DFT results

Formula, Space group, System, Theory, Result, experiment
IrTa₇, "Im3̄m, No. 229", -, hybrid DFT (HSE06), average DOS within approximately ±0.2 eV of the Fermi level 0.718 states/eV per atom, -
CoRu₅W₂, "Amm2, No. 38", -, DFT (r2SCAN), average DOS within approximately ±0.2 eV of the Fermi level 0.841 states/eV per atom; arithmetic mean of the Voigt and Reuss shear moduli 175.1 GPa; Young's modulus (Voigt–Reuss–Hill average) 445.9 GPa; isotropic Poisson ratio (VRH) 0.273; polycrystalline longitudinal sound velocity 6.287 km/s; transverse wave speed c_T in a polycrystalline solid 3.513 km/s, -
Hg₃BeSTe₃, "Pmm2, No. 25", -, DFT (r2SCAN), average DOS within approximately ±0.2 eV of the Fermi level 0.019 states/eV per atom, -
Pb₂Si₇C, "R3m, No. 160", -, DFT (r2SCAN), average DOS within approximately ±0.2 eV of the Fermi level 0.136 states/eV per atom, -
PbAu, "P6₃/mmc, No. 194", at the lattice parameters of AuSn, optB88-vdW, average DOS within approximately ±0.2 eV of the Fermi level 0.315 states/eV per atom; Fermi velocity averaged over the Fermi surface 12.50 10⁵ m/s; arithmetic mean of the Voigt and Reuss shear moduli 17.19 GPa; Young's modulus (Voigt–Reuss–Hill average) 48.51 GPa; C11 103.3 GPa; C12 89.23 GPa, -
Sn₃GaPd₂Ca₂, "Cm, No. 8", -, DFT (LDA), average DOS within approximately ±0.2 eV of the Fermi level 0.366 states/eV per atom, -
Al₃Ru₄W, "I4/mmm, No. 139", -, r²SCAN-L, average DOS within approximately ±0.2 eV of the Fermi level 0.318 states/eV per atom, -
hexagonal close-packed Ni, -, -, PBEsol+SOC, average DOS within approximately ±0.2 eV of the Fermi level 1.996 states/eV per atom; largest local spin magnetic moment μ_spin 0.627 μ_B; magnitude of the largest atomic orbital magnetic moment 0.047 μ_B, "Ni (fcc, Fm-3m): ordered moment = 0.6 μB (for Ni, 0 K, neutron diffraction)"
AuCu, Pm-3m, +2.4% biaxial strain in the (001) plane, AM05, average DOS within approximately ±0.2 eV of the Fermi level 0.298 states/eV per atom; Fermi velocity averaged over the Fermi surface 10.82 10⁵ m/s; mean in-plane stress σ_∥ (positive = tensile) 1.083 GPa, -
MgTi3Ir4, R-3m, -, vdW-DF-C09, average DOS within approximately ±0.2 eV of the Fermi level 1.177 states/eV per atom, -
anti-CdI2-type Ta₂C, -, -, DFT (r2SCAN), average DOS within approximately ±0.2 eV of the Fermi level 0.233 states/eV per atom, -
MoTiS₂Se₂, "P3m1, No. 156", "under uniaxial strain of +3% in the [112̄0] direction, other dimensions fixed", r²SCAN+D3(BJ), average DOS within approximately ±0.2 eV of the Fermi level 0.280 states/eV per atom; energy difference ΔE with respect to the unstrained lattice 9.256 meV/atom; uniaxial stress (tension positive) 4.764 GPa, -